{"formula": "La6AlInC2", "sg": "Fm-3m, No. 225", "xc": "OFR2", "remark": "doubtful: the cell and its end members may not have kept one structure", "mixing enthalpy with respect to Pm-3m La3AlC and Pm-3m La3InC [meV/atom]": 0.406}